Simulation summary

We ran DFT-r2SCAN on Y$_{3}$IrPd$_{2}$Al$_{3}$ [P$\bar{6}$2m, #189] and found that its mean density of states in a window of roughly ±0.2 eV centred on E$_{F}$ is 0.619 states/eV per atom.